amorphous SiO2 with 2.1 OSiMe3 and 2.1 OH groups per nm², one impact of a neutral 25 eV Ar atom, perpendicular impact on a slab at 0 K, lateral offsets of 1.65 Å from H lying 1.5 Å above the uppermost host atom and 0.92 Å from O lying 1.2 Å below it, depth positive below that atom by r2SCAN molecular dynamics (remark: the total energy wasn't well conserved; one trajectory, not a mean; a learned potential made the glass) → slab KE at t = 37.4 fs 1.68 eV, slab KE at t = 40 fs 3.17 eV, slab KE at t = 77 fs 10.18 eV, slab KE at t = 136.3 fs 10.50 eV, slab KE at t = 225 fs 9.30 eV, slab KE at t = 330.9 fs 7.99 eV